First-principles data

| formula | symmetry | method | remark | formation energy [eV per atom] |
|---|---|---|---|---|
| CsTaO3 | R-3 | r2SCAN | - | -2.82 |
| La6Al3Zn2Cd | Cmmm | PBEsol | - | -0.31 |
| TaZnGe2 | P4/mmm | MS1 | - | 0.09 |
| ZnCd2Se3 | Cc | r2SCAN | - | -0.78 |
| SnWS4 | P2/m | optB88-vdW | - | -0.58 |
| Sb2SeSTe | Cc | r2SCAN | - | -0.18 |
| Sr2HgP2 | I4/mmm | PET-OMat-S (machine-learned potential) | - | -0.82 |
| Y2N | I41/amd | r2SCAN | - | -1.22 |
| Hf2MoRu | P4/mmm | PET-OMAD-S (machine-learned potential) | - | -0.35 |
| Re9C2N | P-62m | PET-OMAD-S (machine-learned potential) | - | -0.11 |
| Pb7S2Se2Te3 | R-3m | r2SCAN+rVV10 | doubtful: it includes the strain energy of another functional's geometry | -0.60 |
| W4Rh | I4/m | HSE06 | - | 0.18 |
| Ti4CoCu3 | P4mm | LDA | - | -0.15 |
| P2Se5 | Fdd2 | BLYP | doubtful: it includes the strain energy of another functional's geometry | 0.05 |
| K3In2I5 | I4/mmm | mBEEF | - | -1.30 |
| LaPd4Pt | Cmmm | r2SCAN+SOC | - | -0.66 |
| InAl5P3Sb3 | P3m1 | LDA | - | -0.27 |
| HfWMo2Se8 | C2 | r2SCAN+rVV10 | - | -0.77 |
| AuCu2 | C2/m | PBEsol | - | -0.02 |
| Sr2Bi2Se7 | Imma | SevenNet-0 (machine-learned potential) | - | -0.79 |
| Hf2PtAu | Cmmm | HSE06 | doubtful: it includes the strain energy of another functional's geometry | -0.72 |
| ZnCu6Si | P-6m2 | PBEsol | - | -0.10 |
| BaRu2C2 | I4/mmm | BLYP | - | -0.02 |
| KLuTe2 | R-3m | PBEsol | - | -1.31 |